First-principles data

formula & symmetry & system & method & remark & surface energy [J/m2] \\
\hline
Li$_{4}$CuGa$_{2}$SbS$_{8}$ & P-42m & (102) surface & r2SCAN+rVV10 & - & 0.71 \\
Rh5CuIn6 & P-3m1 & (11-20) surface & r2SCAN+rVV10 & - & 1.40 \\
La$_{2}$CdSe$_{4}$ & I-42d & (213) surface & r2SCAN+rVV10 & perhaps lowered by a distortion & 0.65 \\
ThZrBi & C2/m & (001) surface & r2SCAN+rVV10 & - & 0.88 \\
HfAl2 & Fd-3m & (311) surface & r2SCAN & - & 1.82 \\
BeSi$_{2}$C$_{2}$ & P3m1 & (01-13) surface & r2SCAN & - & 1.94 \\
Li6Nb7O14 & P63/m & (0001) surface & r2SCAN & - & 0.96 \\
Ni$_{4}$Zn$_{3}$Ge & Im-3m & (111) surface, non-spin-polarized & r2SCAN & - & 1.70 \\
In$_{2}$Se$_{5}$ & C2/m & (10-1) surface & r2SCAN+rVV10 & perhaps lowered by a distortion & 0.17 \\
Ti8W17Al7 & Fm-3m & (331) surface & r2SCAN & - & 2.57 \\
Os$_{2}$Ga$_{5}$Si & C2/m & (110) surface & r2SCAN & - & 1.09 \\
LuFeB2 & Pnma & (101) surface & r2SCAN & - & 2.00 \\